Calculated properties

| Compound | Symmetry | Case | Functional | Remark | Result |
|---|---|---|---|---|---|
| Rb3MoO3F3 | R3, No. 146 | - | optB88-vdW | without LO-TO splitting | highest Γ-point phonon frequency 871 cm⁻¹ |
| LaCuO | P4/nmm, No. 129 | on the lattice of LaAuO | r2SCAN meta-GGA | - | calculated bandgap 0.00 eV |
| CuScSi2O6 | R32, No. 155 | - | r2SCAN meta-GGA | - | volume per atom 8.5 Å³ per atom |
| In3Ga2P2Sb3 | R3m, No. 160 | +0.5% uniaxial strain along [0001] | r2SCAN meta-GGA | - | volume per atom 29.0 Å³ per atom |
| NaCl-type magnesium selenide | - | - | PET-OMAD-S (machine-learned potential) | without LO-TO splitting | highest Γ-point phonon frequency 188 cm⁻¹ |
| Ta4Nb3 | P6/mmm | -3.6% biaxial strain in the (0001) plane | MACE-MPA-0 (machine-learned potential) | without LO-TO splitting | highest Γ-point phonon frequency 378 cm⁻¹ |
| Co4Zn | I4/m | at 16 GPa | r2SCAN meta-GGA | - | a 5.478 Å; c lattice constant 3.487 Å; mass per unit volume 9.556 g/cc; ⟨dNN⟩ 2.415 Å; minimum first-shell distance around Zn 2.460 Å; longest Zn–X distance (X = first-shell neighbor) 2.470 Å |
| ScTaC2 | R-3m, No. 166 | - | HSE06 hybrid DFT | - | softest optical mode frequency at q = 0 (negative if unstable) 175.7 cm⁻¹ |
| barium aluminum tantalate | P4/mmm, No. 123 | - | HISS | doubtful | conduction-band effective mass 0.44 m0 |
| GaWO4F | P4/nmm | - | DFT (PBEsol) | - | conduction-band effective mass 1.24 m0 |
| KRb3In4Pb2Sn2 | I4mm, No. 107 | - | MACE-MPA-0 (machine-learned potential) | - | volume per atom 37.6 Å³ per atom |
| Nb3CoIr2Al6 | Cmmm | - | HSE06 hybrid DFT | - | calculated bandgap 0.00 eV |